| formula | case | functional | remark | result |
|---|---|---|---|---|
| isolated neutral I–Hg atom pair | lowest-lying state found, measured from the free-atom dissociation limit | scalar-relativistic Hartree-Fock | not checked against measurements | interaction energy (2.6 Å apart) -0.225 eV |
| isolated neutral Cu–Ag atom pair | lowest-lying state found, measured from the free-atom dissociation limit | scalar-relativistic Hartree-Fock | not checked against measurements | interaction energy (0.3 Å apart) 8570.9 eV; interaction energy (0.35 Å apart) 5755.6 eV; interaction energy (0.4 Å apart) 3997.2 eV; interaction energy (0.45 Å apart) 2881.5 eV; interaction energy (0.5 Å apart) 2086.3 eV; interaction energy (0.6 Å apart) 1087.3 eV |
| isolated neutral Be–Se atom pair | lowest-lying state found, measured from the free-atom dissociation limit | scalar-relativistic CCSD(T) | not checked against measurements | interaction energy (0.35 Å apart) 813.5 eV; interaction energy (0.4 Å apart) 594.7 eV; interaction energy (0.45 Å apart) 435.6 eV; interaction energy (0.5 Å apart) 320.4 eV; interaction energy (0.6 Å apart) 180.1 eV; interaction energy (0.7 Å apart) 107.8 eV |
| isolated neutral Be–La atom pair | lowest-lying state found, measured from the free-atom dissociation limit | scalar-relativistic MP2 | not checked against measurements | interaction energy (0.4 Å apart) 905.1 eV; interaction energy (0.45 Å apart) 674.4 eV; interaction energy (0.6 Å apart) 299.0 eV; interaction energy (0.7 Å apart) 183.0 eV; interaction energy (0.8 Å apart) 118.2 eV; interaction energy (0.9 Å apart) 79.46 eV |
| isolated neutral C–Pb atom pair | lowest-lying state found, measured from the free-atom dissociation limit | scalar-relativistic LDA | not checked against measurements | interaction energy (0.2 Å apart) 7778.7 eV; interaction energy (0.25 Å apart) 4841.6 eV; interaction energy (0.3 Å apart) 3173.1 eV; interaction energy (0.35 Å apart) 2147.5 eV; interaction energy (0.4 Å apart) 1505.8 eV; interaction energy (0.45 Å apart) 1088.8 eV |
| isolated neutral Ga–Se atom pair | lowest-lying state found, measured from the free-atom dissociation limit | scalar-relativistic LDA | not checked against measurements | interaction energy (0.6 Å apart) 928.7 eV; interaction energy (0.7 Å apart) 537.6 eV; interaction energy (0.8 Å apart) 301.0 eV; interaction energy (0.9 Å apart) 175.1 eV; interaction energy (1 Å apart) 105.8 eV; interaction energy (1.1 Å apart) 65.33 eV |
| an isolated pair of neutral H and Pb atoms | lowest electronic state found, relative to the separate atoms | scalar-relativistic ωB97M-V | not checked against measurements | interaction energy (0.07 Å apart) 8794.0 eV; interaction energy (0.1 Å apart) 5002.0 eV; interaction energy (0.125 Å apart) 3410.0 eV; interaction energy (0.15 Å apart) 2428.4 eV; interaction energy (0.2 Å apart) 1353.2 eV; interaction energy (0.25 Å apart) 837.6 eV |
| an isolated pair of neutral I and Os atoms | lowest electronic state found, relative to the separate atoms | scalar-relativistic PBE0 | not checked against measurements; lacks spin-orbit coupling, which matters here | interaction energy (1.2 Å apart) 134.8 eV; interaction energy (1.3 Å apart) 87.77 eV; interaction energy (1.4 Å apart) 56.59 eV; interaction energy (1.5 Å apart) 35.98 eV; interaction energy (1.6 Å apart) 22.40 eV; interaction energy (1.8 Å apart) 7.105 eV |
| isolated neutral O–Ca atom pair | lowest-lying state found, measured from the free-atom dissociation limit | scalar-relativistic CCSD(T) | not checked against measurements | interaction energy (0.1 Å apart) 11716.6 eV; interaction energy (0.125 Å apart) 8219.8 eV; interaction energy (0.15 Å apart) 6054.1 eV; interaction energy (0.2 Å apart) 3555.2 eV; interaction energy (0.25 Å apart) 2229.3 eV; interaction energy (0.3 Å apart) 1478.1 eV |
| isolated neutral As–Se atom pair | lowest-lying state found, measured from the free-atom dissociation limit | scalar-relativistic r²SCAN | not checked against measurements | interaction energy (0.6 Å apart) 1013.4 eV; interaction energy (0.7 Å apart) 567.5 eV; interaction energy (0.8 Å apart) 325.5 eV; interaction energy (0.9 Å apart) 196.9 eV; interaction energy (1 Å apart) 124.1 eV; interaction energy (1.1 Å apart) 79.79 eV |
| isolated neutral Na–Pb atom pair | lowest-lying state found, measured from the free-atom dissociation limit | scalar-relativistic MP2 | not checked against measurements | interaction energy (0.35 Å apart) 3746.8 eV; interaction energy (0.4 Å apart) 2630.6 eV; interaction energy (0.45 Å apart) 1889.8 eV; interaction energy (0.5 Å apart) 1379.1 eV; interaction energy (0.6 Å apart) 770.9 eV; interaction energy (0.7 Å apart) 459.9 eV |
| an isolated pair of neutral Mg and Mn atoms | lowest electronic state found, relative to the separate atoms | scalar-relativistic PBE0 | not checked against measurements | interaction energy (2.8 Å apart) 0.100 eV; interaction energy (3 Å apart) -0.046 eV |
| isolated neutral Zr–Os atom pair | lowest-lying state found, measured from the free-atom dissociation limit | scalar-relativistic MP2 | not checked against measurements | interaction energy (0.7 Å apart) 1057.8 eV; interaction energy (0.9 Å apart) 371.8 eV; interaction energy (1 Å apart) 221.2 eV |
| isolated neutral Sn–Au atom pair | lowest-lying state found, measured from the free-atom dissociation limit | scalar-relativistic LDA | not checked against measurements | interaction energy (1.5 Å apart) 33.28 eV; interaction energy (1.6 Å apart) 19.79 eV; interaction energy (1.8 Å apart) 5.308 eV; interaction energy (2 Å apart) -0.681 eV; interaction energy (2.2 Å apart) -2.957 eV; interaction energy (2.4 Å apart) -3.609 eV |
| isolated neutral V–Os atom pair | lowest-lying state found, measured from the free-atom dissociation limit | scalar-relativistic Hartree-Fock | not checked against measurements | interaction energy (0.3 Å apart) 9731.5 eV; interaction energy (0.35 Å apart) 6495.3 eV; interaction energy (0.4 Å apart) 4429.5 eV; interaction energy (0.45 Å apart) 3095.2 eV; interaction energy (0.5 Å apart) 2223.2 eV; interaction energy (0.6 Å apart) 1217.5 eV |
| isolated neutral K–Mn atom pair | lowest-lying state found, measured from the free-atom dissociation limit | scalar-relativistic ωB97M-V | not checked against measurements | interaction energy (0.5 Å apart) 928.3 eV; interaction energy (0.6 Å apart) 533.5 eV; interaction energy (0.7 Å apart) 295.7 eV; interaction energy (0.8 Å apart) 172.3 eV; interaction energy (0.9 Å apart) 109.6 eV; interaction energy (1 Å apart) 72.86 eV |
| isolated neutral He–Re atom pair | lowest-lying state found, measured from the free-atom dissociation limit | scalar-relativistic Hartree-Fock | not checked against measurements; lacks spin-orbit coupling, which matters here | interaction energy (2 Å apart) 1.167 eV; interaction energy (2.2 Å apart) 0.767 eV; interaction energy (2.4 Å apart) 0.501 eV; interaction energy (2.6 Å apart) 0.324 eV; interaction energy (2.8 Å apart) 0.208 eV; interaction energy (3 Å apart) 0.133 eV |
| isolated neutral Br–Ba atom pair | lowest-lying state found, measured from the free-atom dissociation limit | scalar-relativistic CCSD(T) | not checked against measurements; less sure, as one determinant describes the pair poorly | interaction energy (0.7 Å apart) 962.8 eV; interaction energy (1.4 Å apart) 58.87 eV |
| isolated neutral Li–Ti atom pair | lowest-lying state found, measured from the free-atom dissociation limit | scalar-relativistic Hartree-Fock | not checked against measurements | interaction energy (0.3 Å apart) 693.4 eV; interaction energy (0.35 Å apart) 478.8 eV; interaction energy (0.4 Å apart) 341.3 eV; interaction energy (0.45 Å apart) 251.1 eV; interaction energy (0.5 Å apart) 190.3 eV; interaction energy (0.6 Å apart) 117.4 eV |
| an isolated pair of neutral P and Ti atoms | lowest electronic state found, relative to the separate atoms | scalar-relativistic ωB97M-V | not checked against measurements | interaction energy (1.6 Å apart) 2.352 eV; interaction energy (1.8 Å apart) -1.123 eV; interaction energy (2 Å apart) -2.135 eV |
| isolated neutral O–Ba atom pair | lowest-lying state found, measured from the free-atom dissociation limit | scalar-relativistic CCSD(T) | not checked against measurements | interaction energy (0.5 Å apart) 872.6 eV; interaction energy (0.6 Å apart) 499.8 eV; interaction energy (0.7 Å apart) 305.9 eV; interaction energy (0.8 Å apart) 190.7 eV; interaction energy (0.9 Å apart) 115.3 eV; interaction energy (1 Å apart) 67.15 eV |
| isolated neutral He–Bi atom pair | lowest-lying state found, measured from the free-atom dissociation limit | scalar-relativistic LDA | not checked against measurements; lacks spin-orbit coupling, which matters here | interaction energy (1.2 Å apart) 12.05 eV; interaction energy (1.3 Å apart) 8.021 eV; interaction energy (1.4 Å apart) 5.434 eV; interaction energy (1.5 Å apart) 3.776 eV; interaction energy (1.6 Å apart) 2.717 eV; interaction energy (1.8 Å apart) 1.633 eV |
| an isolated pair of neutral Sc and Pt atoms | lowest electronic state found, relative to the separate atoms | scalar-relativistic LDA | not checked against measurements; lacks spin-orbit coupling, which matters here | interaction energy (1 Å apart) 138.3 eV; interaction energy (1.1 Å apart) 82.97 eV; interaction energy (1.2 Å apart) 48.74 eV; interaction energy (1.3 Å apart) 27.34 eV; interaction energy (1.4 Å apart) 13.82 eV; interaction energy (1.5 Å apart) 5.308 eV |
| isolated neutral Ta–Bi atom pair | lowest-lying state found, measured from the free-atom dissociation limit | scalar-relativistic r²SCAN | not checked against measurements; lacks spin-orbit coupling, which matters here | interaction energy (2 Å apart) 2.787 eV; interaction energy (2.2 Å apart) -1.033 eV; interaction energy (2.4 Å apart) -2.397 eV |
| isolated neutral Cu–W atom pair | lowest-lying state found, measured from the free-atom dissociation limit | scalar-relativistic Hartree-Fock | not checked against measurements | interaction energy (0.8 Å apart) 415.7 eV; interaction energy (0.9 Å apart) 245.0 eV |
| an isolated pair of neutral Si and In atoms | lowest electronic state found, relative to the separate atoms | scalar-relativistic ωB97M-V | not checked against measurements | interaction energy (0.25 Å apart) 7421.3 eV; interaction energy (0.3 Å apart) 4934.3 eV; interaction energy (0.35 Å apart) 3435.4 eV; interaction energy (0.4 Å apart) 2419.6 eV; interaction energy (0.45 Å apart) 1739.7 eV; interaction energy (0.5 Å apart) 1282.3 eV |
| isolated neutral K–Ti atom pair | lowest-lying state found, measured from the free-atom dissociation limit | scalar-relativistic PBE0 | not checked against measurements | interaction energy (0.5 Å apart) 885.9 eV; interaction energy (0.6 Å apart) 530.2 eV; interaction energy (0.7 Å apart) 323.5 eV; interaction energy (0.8 Å apart) 195.5 eV; interaction energy (0.9 Å apart) 123.3 eV; interaction energy (1 Å apart) 82.94 eV |
| isolated neutral Ag–Sn atom pair | lowest-lying state found, measured from the free-atom dissociation limit | scalar-relativistic ωB97M-V | not checked against measurements | interaction energy (1.4 Å apart) 46.60 eV; interaction energy (1.5 Å apart) 29.75 eV; interaction energy (1.6 Å apart) 18.87 eV; interaction energy (1.8 Å apart) 6.868 eV; interaction energy (2 Å apart) 1.664 eV; interaction energy (2.2 Å apart) -0.556 eV |
| an isolated pair of neutral H and Sb atoms | lowest electronic state found, relative to the separate atoms | scalar-relativistic PBE0 | not checked against measurements | interaction energy (1.2 Å apart) 1.581 eV; interaction energy (1.3 Å apart) -0.317 eV; interaction energy (1.4 Å apart) -1.479 eV |
| isolated neutral Ag–Cs atom pair | lowest-lying state found, measured from the free-atom dissociation limit | scalar-relativistic PBE0 | not checked against measurements | interaction energy (1.4 Å apart) 50.37 eV; interaction energy (1.5 Å apart) 33.47 eV; interaction energy (1.6 Å apart) 22.28 eV; interaction energy (1.8 Å apart) 9.761 eV; interaction energy (2 Å apart) 4.025 eV; interaction energy (2.2 Å apart) 1.303 eV |
| an isolated pair of neutral C and Au atoms | lowest electronic state found, relative to the separate atoms | scalar-relativistic LDA | not checked against measurements | interaction energy (1.1 Å apart) 23.87 eV; interaction energy (1.2 Å apart) 11.95 eV; interaction energy (1.3 Å apart) 4.676 eV; interaction energy (1.4 Å apart) 0.298 eV; interaction energy (1.5 Å apart) -2.238 eV; interaction energy (1.6 Å apart) -3.604 eV |
| an isolated pair of neutral Mg and Hg atoms | lowest electronic state found, relative to the separate atoms | scalar-relativistic LDA | not checked against measurements | interaction energy (1.2 Å apart) 52.55 eV; interaction energy (1.3 Å apart) 35.11 eV; interaction energy (1.4 Å apart) 23.71 eV; interaction energy (1.5 Å apart) 16.18 eV; interaction energy (1.6 Å apart) 11.12 eV; interaction energy (1.8 Å apart) 5.242 eV |